Computed values

At the hybrid DFT (HSE06) level, Zn₃Cs₄F₁₀ [#64] shows a calculated band gap of 7.2 eV. According to r²SCAN+rVV10, the SnPbK₂Cl₆ (012) surface [#14] has a surface energy of 0.2 J/m². According to DFT (r2SCAN), a neutral vacant oxygen site in AlCu₂O₄ [#227] (O-rich chemical potentials) has a formation energy of 1.5 eV. According to DFT (r2SCAN), TcRe₃C₂ [#164] has a shear modulus of 269 GPa and a Young's modulus of 662 GPa. At the DFT (r2SCAN) level, AlGaFeSe₄ [#156] shows a largest atomic moment of 3.41 μB, a magnetisation of 0.00 T and a lead of parallel spins over the best other order of -40 meV per magnetic atom. According to hybrid DFT (HSE06), BaCa2O3 [P-3m1] has a calculated least direct gap of 4.07 eV. At the DFT (r2SCAN) level, Ta2CN [P4/mmm] shows a density of 14.84 g/cm³, an energy above competing phases of 177 meV/atom, a cohesive energy of 7.89 eV/atom and a states at Fermi level of 0.36 per eV per atom. At the DFT (r2SCAN) level, Ir₃Ge₂ [#164] shows a shear modulus of 75 GPa and a Young's modulus of 202 GPa. At the DFT (r2SCAN) level, NaCuO2 [Cmcm] shows a shear modulus of 27 GPa and a Young's modulus of 69 GPa. According to DFT (r2SCAN), Y₂NaS₃ [#12] has a density of 3.80 g/cm³, an energy above competing phases of 10 meV/atom, a cohesive energy of 5.21 eV/atom and a states at Fermi level of 0.34 per eV per atom. At the DFT (r2SCAN) level, the Pd₂Ir₅ (0001) surface [#166] (remark: on (0001), with the saddle 0.18 eV below the gas) shows a barrier to splitting gaseous H2 in r2SCAN of 0 eV. At the the study of a defect (r²SCAN, along one configuration coordinate) level, a phosphorus dopant on a sulfur site in ScLaSeS₂ [#62] shows a room-temperature width of the acceptor's emission band of 0.38 eV and a defect's Huang-Rhys factor of 16.4. According to DFT (r2SCAN), TiSmO₂N [#26] has a bulk modulus of 198 GPa. At the DFT (r2SCAN) level, the PdZr₅Ge₂ (130) surface [#63] shows a surface energy of 1.8 J/m². At the vdW-DF-cx level, SnCsP₃ [#166] shows a volume of 31 Å³ per atom. At the HSE06 with spin-orbit coupling where it matters, at 300 K level, WSiO₅ [#15] shows a density-of-states mass of the electrons in HSE06 of 2.83 mₑ. At the hybrid DFT (HSE06) level, DyRbTe₂ [#166] (remark: 4f levels left out) shows a calculated band gap of 2.0 eV. At the DFT (r2SCAN) level, AlCu₂Sr [#166] shows a volume of 21 Å³ per atom. According to r²SCAN+rVV10, SnY₂BaOS [#129] has a density of 5.28 g/cm³, an energy above competing phases of 45 meV/atom, a cohesive energy of 5.62 eV/atom and a states at Fermi level of 0.11 per eV per atom. Measurements on InLiSe2 (Pna21) find a band gap of 2.86 eV. Measurements on InLiSe2 (orthorhombic, Pna21) find a band gap of 2.86 eV (direct). According to hybrid DFT (HSE06), InLiSe₂ [#141] has a calculated least direct gap of 1.77 eV and a calculated band gap with spin-orbit coupling of 1.11 eV. At the r²SCAN+rVV10 level, Bi₅Y₃O₈I₈ [#35] (remark: with spin-orbit coupling) shows an energy above competing phases of 46 meV/atom. According to DFT (r2SCAN), Ti₄RaO₃N₃ [#139] has a surface energy of the lowest termination of the easiest face of 0.34 J/m². According to RPA, on RPBE's structures, the (0001) surface of LiPt2 [P-3m1] (sites: 1) has an adsorption energy of H in the RPA of -0.30 eV, an adsorption energy of OOH in the RPA of 4.86 eV and an adsorption energy of H less that of OOH in the RPA of -5.16 eV. At the DFT (r2SCAN) level, the IrMg₂H₅ (100) surface [#129] shows a surface energy of 0.7 J/m².